Calculated properties

formula; symmetry; functional; total magnetic moment per atom [Bohr magnetons per atom]
orthorhombic Zr3N4; Cmcm, #63; DFT-r2SCAN; 0.00
Tl2Bi; P-3m1; DFT-PBEsol; 0.00